Q: What does CCSD(T)//ωB97X-D3(BJ) give for the gas-phase electron-impact dissociative ionization RhI3 + e⁻ → RhI2⁺ (rearranged) + I + 2e⁻ (remark: not checked against measurements; a large triples correction; includes a large, rough spin-orbit shift; a ground state's spin is unsure)?
A: The thermochemical threshold energy at 0 K is 10.50 eV.